DFT results

Crystal, Space group, System, Functional, Remark, Result
CoB, Pnma, "(210) surface, ending in B over Co", r²SCAN, -, change in distance of the outermost B atoms from the slab midplane on relaxation -0.09 Å
SrWO4, P4/nbm, F on O's site, HSE06, -, (+1/0) charge transition level above the VBM 4.22 eV; (+1/0) charge transition level below the CBM 1.12 eV
La3Gd5O12, I212121, "(101) surface, ending in GdO over O and Gd2O2 and, on the other side, ending in O over GdO, La2O2, GdO, O and LaO2", r²SCAN, -, mean E_surf 1.11 J/m²; E_SS − E_V (filled surface states) 0.29 eV; lowest empty surface level below the bottom of the conduction band 0.55 eV; average isotropic surface stress (positive = tensile) 0.2 N/m
Bi2Mo3O12, P21/c, "O vacancy, site 4e at 0.3 0.03 0.91", r²SCAN with HSE06 band edges, further charges may be stable, PL band width W(300 K) for hole capture by the +1 state 0.64 eV
ZrFe4Al8, I4/mmm, "(101) surface, ending in Al over Al and Fe2Al2", r²SCAN, -, work function φ 4.22 eV
Ru3Sn7, Im-3m, "Ru and Sn on each other's sites, charge: 0", r²SCAN, -, defect formation energy E_form of a closely spaced antisite pair 2.83 eV
LaInO3, P63cm, "(21-30) surface, ending in In0.5O (out of LaInO3) over half a plane of O, LaIn0.5O (out of LaInO), half a plane of O and LaInO3, from the bulk band edges", HSE06, -, CBM depth below vacuum 2.73 eV
CuTe2, Pa-3, "(210) surface, ending in 2 Te over Cu", r²SCAN, -, work function φ 5.06 eV
orthorhombic ZnBeTe2, "Pmn21, No. 31", "Zn antisite on the Be site (Zn_Be), under the most favorable growth conditions for the defect", r²SCAN+rVV10 with HSE06 band edges, -, defect formation enthalpy with the Fermi energy at midgap 0.04 eV
C-type Sc2O3, -, "Mo interstitial defect (Mo_i), under the most favorable growth conditions for the defect", r²SCAN with HSE06 band edges, further charges may be stable, defect formation enthalpy with the Fermi energy at midgap 3.96 eV
AuGaI3Br, P1, -, r²SCAN+rVV10, -, shortest interatomic distance between layers 3.42 Å
monoclinic Cu2ZnSiTeS3(110), "Cm, No. 8", "terminated by a half layer of Zn over Te, from the bulk band edges", r²SCAN, -, ionization energy 4.39 eV